PBEsol on HSE06 geometries run on gallium mononitride (GaN), H-vacancy pair (H_{i}–V_{N}), charge +1, spin 1/2, about Cs symmetry, nucleus: Ga with 1 H at 1.79 Å and 3 N at 1.90 to 1.93 Å, 3.43 Å from the atom with the most spin (remark: this charge is never the stable one; the isotropic part lacks core polarization) finished: isotropic ⁶⁹Ga hyperfine coupling a = 70.1 MHz, axial ⁶⁹Ga hyperfine coupling b (A∥ = a + 2b) = 6.29 MHz